SevenNet-l3i5+D3(BJ) (machine-learned potential) predicts that C14Cl8S2 [P21/c, No. 14] has a volume of 16.9 Å3/atom.

r²SCAN predicts that calcium hafnium niobium selenide (Ca2HfNbSe6) [P4/mmm, No. 123] has a formation energy from the elements of -1.25 eV/atom.